First-principles data

formula & space group & system & method & remark & result \\
\hline
Ga1 In1 O4 Zn1 & P2/m & point defect V_{Ga}, ordered cation arrangement, most stable geometry at each charge q & HSE06 & not checked against measurements & lowest principal value of the elastic dipole (positive if it expands the crystal) (charge -3, Fermi level at the valence band top) -0.5 eV; middle principal value of the elastic dipole (positive if it expands the crystal) (charge -3, Fermi level at the valence band top) 9.9 eV; highest principal value of the elastic dipole (positive if it expands the crystal) (charge -3, Fermi level at the valence band top) 16.4 eV \\
alpha-quartz GeO2 & - & V_{O}–H_{i} complex, energetically preferred configuration in each charge state & DD-r2SCAN & not checked against measurements & lowest principal value of the elastic dipole (positive if it expands the crystal) (charge -1, Fermi level at the valence band top) -8.6 eV; middle principal value of the elastic dipole (positive if it expands the crystal) (charge -1, Fermi level at the valence band top) -1.3 eV; highest principal value of the elastic dipole (positive if it expands the crystal) (charge -1, Fermi level at the valence band top) -0.3 eV \\
beta-Si3N4 & - & point defect H_{i}, minimum-energy geometry along the jump path & r2SCAN & not checked against measurements & lowest principal value of the elastic dipole (positive if it expands the crystal) (charge +1, Fermi level at the valence band top) 1.5 eV; middle principal value of the elastic dipole (positive if it expands the crystal) (charge +1, Fermi level at the valence band top) 4.0 eV; highest principal value of the elastic dipole (positive if it expands the crystal) (charge +1, Fermi level at the valence band top) 4.0 eV \\
monoclinic ZrO2 & P21/c & Ge_{Zr}–V_{O} complex, energetically preferred configuration in each charge state & HSE06 & the supercell may bias an open shell's anisotropy; not checked against measurements & lowest principal value of the elastic dipole (positive if it expands the crystal) (charge -1, Fermi level at the valence band top) 1.2 eV; middle principal value of the elastic dipole (positive if it expands the crystal) (charge -1, Fermi level at the valence band top) 2.3 eV; highest principal value of the elastic dipole (positive if it expands the crystal) (charge -1, Fermi level at the valence band top) 7.9 eV \\
zinc-blende InP & F-43m & interstitial O, in its lowest form at each charge & DD-r2SCAN & - & lowest principal value of the elastic dipole (positive if it expands the crystal) (charge 0) 3.0 eV; middle principal value of the elastic dipole (positive if it expands the crystal) (charge 0) 3.2 eV; highest principal value of the elastic dipole (positive if it expands the crystal) (charge 0) 12.1 eV \\
4H-SiC & - & point defect C_{i}, energetically preferred configuration in each charge state & r2SCAN & not checked against measurements & lowest principal value of the elastic dipole (positive if it expands the crystal) (charge +1, Fermi level at the valence band top) 7.6 eV; middle principal value of the elastic dipole (positive if it expands the crystal) (charge +1, Fermi level at the valence band top) 16.8 eV; highest principal value of the elastic dipole (positive if it expands the crystal) (charge +1, Fermi level at the valence band top) 26.8 eV \\
bcc Mo & - & Pt_{Mo}–V_{Mo} complex, minimum-energy geometry along the jump path & PBEsol & a rival form or path lies close; this method missed its lab check & lowest principal value of the elastic dipole (positive if it expands the crystal) -14.3 eV; middle principal value of the elastic dipole (positive if it expands the crystal) -11.0 eV; highest principal value of the elastic dipole (positive if it expands the crystal) -11.0 eV \\
monoclinic HfO2 & - & vanadium on the Hf site, energetically preferred configuration in each charge state & DD-r2SCAN & the supercell may bias an open shell's anisotropy; not checked against measurements & lowest principal value of the elastic dipole (positive if it expands the crystal) (charge -1, Fermi level at the valence band top) -7.2 eV; middle principal value of the elastic dipole (positive if it expands the crystal) (charge -1, Fermi level at the valence band top) -4.5 eV; highest principal value of the elastic dipole (positive if it expands the crystal) (charge -1, Fermi level at the valence band top) 0.0 eV \\
alpha-Ge & - & point defect Ru_{Ge}, energetically preferred configuration in each charge state & r2SCAN & - & lowest principal value of the elastic dipole (positive if it expands the crystal) (charge -1, Fermi level at the valence band top) -1.7 eV; middle principal value of the elastic dipole (positive if it expands the crystal) (charge -1, Fermi level at the valence band top) -1.0 eV; highest principal value of the elastic dipole (positive if it expands the crystal) (charge -1, Fermi level at the valence band top) 1.6 eV \\
w-AlN & - & point defect Si_{i}, minimum-energy geometry along the jump path & PBEsol & depends on the cell's size; a rival form or path lies close; not checked against measurements & lowest principal value of the elastic dipole (positive if it expands the crystal) (charge +4, Fermi level at the valence band top) -2.7 eV; middle principal value of the elastic dipole (positive if it expands the crystal) (charge +4, Fermi level at the valence band top) -0.5 eV; highest principal value of the elastic dipole (positive if it expands the crystal) (charge +4, Fermi level at the valence band top) 29.8 eV \\
diamond cubic Si & Fd-3m & point defect Cu_{Si}, energetically preferred configuration in each charge state & r2SCAN & - & lowest principal value of the elastic dipole (positive if it expands the crystal) (charge -2, Fermi level at the valence band top) -6.7 eV; middle principal value of the elastic dipole (positive if it expands the crystal) (charge -2, Fermi level at the valence band top) -0.3 eV; highest principal value of the elastic dipole (positive if it expands the crystal) (charge -2, Fermi level at the valence band top) -0.3 eV \\
theta-Al2O3 & C2/m & Mg_{Al}–H_{i} complex, energetically preferred configuration in each charge state & DD-r2SCAN & the supercell may bias an open shell's anisotropy; not checked against measurements & lowest principal value of the elastic dipole (positive if it expands the crystal) (charge +1, Fermi level at the valence band top) 3.7 eV; middle principal value of the elastic dipole (positive if it expands the crystal) (charge +1, Fermi level at the valence band top) 12.3 eV; highest principal value of the elastic dipole (positive if it expands the crystal) (charge +1, Fermi level at the valence band top) 16.1 eV \\
wurtzite GaN & - & As_{N}–V_{N} complex, energetically preferred configuration in each charge state & HSE06 & not checked against measurements & lowest principal value of the elastic dipole (positive if it expands the crystal) (charge +1, Fermi level at the valence band top) 15.8 eV; middle principal value of the elastic dipole (positive if it expands the crystal) (charge +1, Fermi level at the valence band top) 22.1 eV; highest principal value of the elastic dipole (positive if it expands the crystal) (charge +1, Fermi level at the valence band top) 23.0 eV \\
c-In2O3 & - & point defect Sn_{In}, energetically preferred configuration in each charge state & HSE06 & not checked against measurements & lowest principal value of the elastic dipole (positive if it expands the crystal) (charge +1, Fermi level at the valence band top) -2.8 eV; middle principal value of the elastic dipole (positive if it expands the crystal) (charge +1, Fermi level at the valence band top) -2.8 eV; highest principal value of the elastic dipole (positive if it expands the crystal) (charge +1, Fermi level at the valence band top) -0.7 eV \\
zinc-blende Si0.5Ge0.5 & - & point defect Rh_{Si}, atomically ordered alloy, global-minimum geometry for each charge state q & DD-r2SCAN & the same atoms are lower as another defect; not checked against measurements & lowest principal value of the elastic dipole (positive if it expands the crystal) (charge 0) -3.8 eV; middle principal value of the elastic dipole (positive if it expands the crystal) (charge 0) -2.9 eV; highest principal value of the elastic dipole (positive if it expands the crystal) (charge 0) 5.0 eV \\
β-Ga2O3 & - & Li_{Ga}–Li_{Ga} complex, energetically preferred configuration in each charge state & r2SCAN & the supercell may bias an open shell's anisotropy; not checked against measurements & lowest principal value of the elastic dipole (positive if it expands the crystal) (charge -1, Fermi level at the valence band top) -3.1 eV; middle principal value of the elastic dipole (positive if it expands the crystal) (charge -1, Fermi level at the valence band top) 4.5 eV; highest principal value of the elastic dipole (positive if it expands the crystal) (charge -1, Fermi level at the valence band top) 15.1 eV \\
ordered Hf0.5Zr0.5O2 & Pc & N_{O}–Si_{Hf} complex, atomically ordered alloy, global-minimum geometry for each charge state q & r2SCAN & the supercell may bias an open shell's anisotropy; not checked against measurements & lowest principal value of the elastic dipole (positive if it expands the crystal) (charge +2, Fermi level at the valence band top) -5.7 eV; middle principal value of the elastic dipole (positive if it expands the crystal) (charge +2, Fermi level at the valence band top) 2.3 eV; highest principal value of the elastic dipole (positive if it expands the crystal) (charge +2, Fermi level at the valence band top) 12.3 eV \\
cubic BAs & F-43m & interstitial H next to interstitial H, in its lowest form at each charge & HSE06 & not checked against measurements & lowest principal value of the elastic dipole (positive if it expands the crystal) (charge 0) 6.9 eV; middle principal value of the elastic dipole (positive if it expands the crystal) (charge 0) 6.9 eV; highest principal value of the elastic dipole (positive if it expands the crystal) (charge 0) 17.4 eV \\
cubic AlAs & - & point defect O_{i}, minimum-energy geometry along the jump path & HSE06 & a rival form or path lies close; not checked against measurements & lowest principal value of the elastic dipole (positive if it expands the crystal) (charge 0) 2.5 eV; middle principal value of the elastic dipole (positive if it expands the crystal) (charge 0) 2.9 eV; highest principal value of the elastic dipole (positive if it expands the crystal) (charge 0) 13.3 eV \\